Computed values

[DD-PBE0 on HSE06 geometries] InGaZnO4 (P2/m), Li on Zn's site next to interstitial F, Ga and Zn ordered in rows, charge -1, spin 1/2, about C1 symmetry, nucleus: F with 1 Li at 1.80 Å, 1 Ga at 1.87 Å and 1 Zn at 2.13 Å, part of the defect, 2.19 Å from the atom with the most spin: isotropic ¹⁹F hyperfine coupling a = 120 MHz, axial ¹⁹F hyperfine coupling b (A∥ = a + 2b) = 131 MHz, net spin on the atom (in its Voronoi cell) = 0.061 electrons
[PBEsol on HSE06 geometries] rutile SnO2 (P42/mnm), F on O's site next to Zn on Sn's site, charge 0, spin 1/2, about Cs symmetry, nucleus: F with 2 Sn at 2.11 to 2.12 Å, part of the defect, 3.33 Å from the atom with the most spin (remark: in a test radical the isotropic part was over 25% off the all-electron value): isotropic ¹⁹F hyperfine coupling a = -3.02 MHz, axial ¹⁹F hyperfine coupling b (A∥ = a + 2b) = 0.12 MHz